Crystal; Space group; Case; Theory; Remark; Vacuum work function [eV]
V4Rh4Co; I4/mmm; (001) surface, 3.6 Å film; PBEsol; -; 4.6
BaAuSn; P-6m2; (11-20) surface, 9.8 Å film; PBEsol; -; 3.5
AlGa3Zr3; -; (100)-cut slab, ~10 Å thick, indexed on the ordered crystal's axes, outermost Al replaced by In; vdW-DF2; -; 4.1
AgSr2(100) surface; #62; 8.8 Å thick film; rev-vdW-DF2; -; 2.7
V3B2; P4/mbm; (101) surface, 7.9 Å film; HSE06; -; 3.8
Hf2NbSnS8; P2/m; sheet, 1 layer; rev-vdW-DF2; -; 5.8
FePtCu; Imm2; (010) surface, 9.1 Å film; r2SCAN; -; 4.6
Rh2Ta; -; (001)-cut slab, t ≈ 12 Å, outermost Rh atoms replaced with Ir; PBEsol; -; 4.2
Zn3Pt2Rh(101) surface; #123; 11.4 Å thick film; PBEsol; -; 4.7
HfTiB4; I-4m2; (100) surface, 9.5 Å film; SCAN+rVV10; -; 4.7
Ga3Pd2PtMg3(10-10) surface; #189; 18.0 Å thick film; r2SCAN; -; 4.0
Bi2AgPt(11-20) surface; #164; 8.9 Å thick film; PBEsol; -; 4.4
NbVSb4; Cm; (010) surface, 5.4 Å film; PBEsol; -; 4.4
Au5Y4La; -; (110)-cut slab, t ≈ 10 Å, outermost Au atoms replaced with Cu; r2SCAN; -; 3.1
GaRh2CaGe(100) surface; #107; 10.4 Å thick film; WC; -; 4.1
Sn2InY2(100) surface; #127; 3.9 Å thick film; HSE06; -; 4.6
Ni3PdCo(010) surface; #8; 6.4 Å thick film; PBEsol; -; 4.6
Au4Y(001) surface; #12; 9.4 Å thick film; r2SCAN+SOC; -; 4.8
Ti3MoIr; Cmcm; (001) surface, 4.4 Å film; r2SCAN; -; 4.3
Ga2Ni2ScLa(10-10) surface; #164; 14.7 Å thick film; PBEsol; doubtful: the cells may differ in a second way, such as a distortion that only some of them made, so their differences needn't come from the stated change; 3.7
Zr2Hf3N4(110) surface; #12; 9.0 Å thick film; HSE06; -; 3.5
NiAuSn4; P21/c; (001) surface, 13.2 Å film; PBEsol; -; 4.3
Sn3Ni2; -; (0001)-cut slab, t ≈ 12 Å, outermost Sn atoms replaced with Ge; HSE12s; -; 4.6
NbTa2P3; -; (10-10)-cut slab, t_film ≈ 10 Å, surface ∥ parent {11-20}_hex, Mo replacing the outermost Ta; PBEsol; -; 4.3